Compound  System  Functional  Remark  Energy of molecular adsorption, with negative values meaning bound [eV]
OH-terminated amorphous SiO<sub>2</sub> (4.1 OH nm⁻²)  Si2Cl6 adsorbed on a full inhibitor layer of (dimethylamino)trimethylsilane (bound by SiMe3(NMe2) + H* → SiC3H9* + C2H7N; 2.8 per nm²), 1.45 nm² cell  ωB97M-V//r²SCAN+rVV10  not checked against measurements; one patch of a glass that a learned potential made; the slab has a lower form  -0.60